First-principles data

zero-bias junction of w-Al0.67Sc0.33N(0001) with Ru-terminated RuAl(001) on both sides, 8 cation planes thick, ordered alloy with zigzag chains of the rarer cation, CsCl-type RuAl strained to fit the film, abrupt single-domain model, polarized from bottom to top, with one N moved from the film's outermost layer into the electrode at the bottom interface, one per 83 Å², neutral cell | r²SCAN+rVV10 (remark: not checked against measurements; the electrode is strained by up to 5.5%) | post-relaxation distance from the vacant lattice site to the closest Sc: 2.08 Å | post-relaxation distance from the vacant lattice site to the closest Ru: 1.65 Å | post-relaxation distance from the vacant lattice site to the closest N: 2.83 Å | post-relaxation distance from the vacant lattice site to the closest Al: 1.75 Å | distance from the moved N to the nearest Ru after relaxation: 2.04 Å | distance from the moved N to the nearest Al after relaxation: 1.86 Å